At the DFT (r2SCAN) level, K migration by the vacancy mechanism in Ta2AlC [P63/mmc] (on Al's site, paired with a vacancy of Al) shows a local magnetic moment on K in the transition state of 0 μ_B, a V_rel (saddle point) of 13.3 Å^3, a d_min(K-Ta) at the TS of 2.77 Å and a d_min(K-Al) at the TS of 3.08 Å.
At the DFT (r2SCAN) level, K migration by the vacancy mechanism in V2AlC [P63/mmc] (on Al's site, paired with a vacancy of Al) shows a magnetic moment of K in the lowest-energy state of 0 μ_B, a defect-induced volume change upon relaxation, lowest-energy state of 10.2 Å^3, a minimum K-V distance in the ground state of 2.41 Å and a minimum K-Al distance in the ground state of 2.79 Å.